| Compound | Symmetry | Functional | Remark | net spin moment [μ_B/atom] |
|---|---|---|---|---|
| Li2MgIr | F-43m | DFT (PBE) | - | 0.00 |
| tetragonal TaV2Si | P4_2/mmc, no. 131 | r2SCAN meta-GGA | - | 0.00 |
| tetragonal Ni2As | P4/nmm, no. 129 | r2SCAN meta-GGA | - | 0.00 |
| (Se3S3)(Cl2)3 | P1 | r2SCAN+D4 | - | 0.00 |
| triclinic Cs3CuCl2F3 | P-1, no. 2 | r2SCAN meta-GGA | the magnetic order is undecided | 0.11 |
| monoclinic BeMn2Si2O7 | P2_1, no. 4 | r2SCAN+U+rVV10 | - | 0.00 |
| La2InSe4Br | Pbam | r2SCAN meta-GGA | - | 0.00 |
| rhombohedral Be11CP6 | R3, no. 146 | r2SCAN meta-GGA | - | 0.00 |
| tetragonal NaCd2InTe4 | I-42m, no. 121 | HSE06 hybrid DFT | - | 0.00 |
| trigonal Tl2Lu2CdTe5 | P3m1, no. 156 | HSE06 hybrid DFT | - | 0.00 |
| triclinic Ca3YMn3O9 | P1, no. 1 | r2SCAN+U | - | 0.75 |
| MgH2SO4F2 | C2/c | r2SCAN+rVV10 | - | 0.00 |
| trigonal LiGaP2S6 | P-31c, no. 163 | r2SCAN+rVV10 | - | 0.00 |
| monoclinic VS2Cl2 | C2/m, no. 12 | DFT (PBE) | - | 0.00 |
| rhombohedral Y6Fe7Al5 | R-3m, no. 166 | r2SCAN meta-GGA | the magnetic order is undecided | 0.69 |
| trigonal Cs2LiRuBr6 | P-3m1, no. 164 | r2SCAN+rVV10 | - | 0.00 |
| monoclinic CdAu2HfO4 | P2/m, no. 10 | HSE06+D3 | - | 0.00 |
| orthorhombic Rb2PtAs2 | Cmcm, no. 63 | r2SCAN+rVV10 | - | 0.00 |
| orthorhombic Ta2B (ditantalum boride) | Cmcm, no. 63 | DFT (PBE) | - | 0.00 |
| Cs4Au3F13 | C2 | r2SCAN meta-GGA | - | 0.00 |
| ZnInAlSe4 | I-4 | HSE06 hybrid DFT | - | 0.00 |
| monoclinic LaBiSb4 | C2/m, no. 12 | r2SCAN meta-GGA | - | 0.00 |
| orthorhombic ZrNiH | Cmcm, no. 63 | DFT (PBE) | - | 0.00 |
| ilmenite-type ZnSnO3 | R-3 | r2SCAN meta-GGA | - | 0.00 |